First-principles data

ensemble Monte Carlo (on r²SCAN's valleys corrected by HSE06) gives AgGaGeSe₄ (I4̄) (bands: hse06, direction: fastest, kelvin: 300, field: 100, length: 50) an electron mobility along the field by Monte Carlo of 740 cm²/(V s).

ensemble Monte Carlo (on r²SCAN's valleys corrected by HSE06) predicts that CdI2-type SiS₂ has an electron mobility along the field by Monte Carlo of 210 cm²/(V s), a mean energy of electrons at 100 kV/cm of 0.060 eV, a mean velocity of electrons over their first 50 nm at 100 kV/cm of 1.03 10⁷ cm/s and a drift velocity of electrons at 100 kV/cm of 1.06 10⁷ cm/s.

ensemble Monte Carlo (on r²SCAN's valleys corrected by HSE06) predicts that MgAl2Se4 (I-42m) (bands: hse06, direction: fastest, kelvin: 300, field: 100, length: 50) has an electron mobility along the field by Monte Carlo of 500 cm²/(V s).

ensemble Monte Carlo (on r²SCAN's valleys corrected by HSE06) predicts that In₄Al₃P₇ (I4̄m2) (bands: hse06, direction: fastest, kelvin: 300, field: 100, length: 50) (remark: with couplings borrowed from higher states) has an electron mobility along the field by Monte Carlo of 320 cm²/(V s).

ensemble Monte Carlo (on r²SCAN's valleys corrected by HSE06) gives ZnBeS₂ (Pna2₁) (bands: hse06, direction: fastest, kelvin: 300, field: 100, length: 50) (remark: with couplings borrowed from higher states) an electron mobility along the field by Monte Carlo of 130 cm²/(V s).

ensemble Monte Carlo (on r²SCAN's valleys corrected by HSE06) gives Mg₂HgIn₂SnGe₂P₈ (P4̄) (bands: hse06, direction: fastest, kelvin: 300, field: 100, length: 50) an electron mobility along the field by Monte Carlo of 2000 cm²/(V s).

ensemble Monte Carlo (on r²SCAN's valleys corrected by HSE06) predicts that LiGa₂AlAs₂Te₂ (Pmc2₁) (bands: hse06, direction: fastest, kelvin: 300, field: 100, length: 50) has an electron mobility along the field by Monte Carlo of 1400 cm²/(V s).

Monte Carlo on r²SCAN's valleys gives LiBeP (P6₃mc) (bands: r2scan, direction: fastest, kelvin: 300, field: 100, length: 50) an electron mobility along the field by Monte Carlo of 280 cm²/(V s).

ensemble Monte Carlo (on r²SCAN's valleys corrected by HSE06, with an input set by hand) predicts that MgBeSi₂As₄ (I4̄) (bands: hse06, direction: fastest, kelvin: 300, field: 100, length: 50, height: 0.01) (remark: with an input chosen by hand) has an electron mobility along the field by Monte Carlo of 260 cm²/(V s).

ensemble Monte Carlo (on r²SCAN's valleys corrected by HSE06) predicts that ordered In₀.₅Al₀.₅P (P4̄2c) (bands: hse06, direction: fastest, kelvin: 300, field: 100, length: 50) has an electron mobility along the field by Monte Carlo of 500 cm²/(V s).

ensemble Monte Carlo (on r²SCAN's valleys corrected by HSE06) gives GaP (R3m) (bands: hse06, direction: fastest, kelvin: 300, field: 100, length: 50) an electron mobility along the field by Monte Carlo of 400 cm²/(V s).

ensemble Monte Carlo (on r²SCAN's valleys corrected by HSE06) predicts that Li₂GeS₃ (Imm2) (remark: with couplings borrowed from higher states) has an electron mobility along the field by Monte Carlo of 130 cm²/(V s), a mean energy of electrons at 100 kV/cm of 0.050 eV, a mean velocity of electrons over their first 50 nm at 100 kV/cm of 0.87 10⁷ cm/s and a drift velocity of electrons at 100 kV/cm of 0.90 10⁷ cm/s.

ensemble Monte Carlo (on r²SCAN's valleys corrected by HSE06) predicts that BeSiS₃ (C222) (bands: hse06, direction: fastest, kelvin: 300, field: 20, length: 50) has an electron mobility along the field by Monte Carlo of 360 cm²/(V s).

ensemble Monte Carlo (on r²SCAN's valleys corrected by HSE06) predicts that Li₂Cd₃GeTe₃Se₃ (P1) (bands: hse06, direction: fastest, kelvin: 300, field: 100, length: 50) has an electron mobility along the field by Monte Carlo of 190 cm²/(V s).

ensemble Monte Carlo (on r²SCAN's valleys corrected by HSE06) predicts that LiAgBeSiTe4 (I-4) (bands: hse06, direction: fastest, kelvin: 300, field: 100, length: 50) has an electron mobility along the field by Monte Carlo of 160 cm²/(V s).

Monte Carlo on r²SCAN's valleys predicts that LiInP (P6₃/mmc) (bands: r2scan, direction: fastest, kelvin: 300, field: 100, length: 50) (remark: with couplings borrowed from higher states) has an electron mobility along the field by Monte Carlo of 470 cm²/(V s).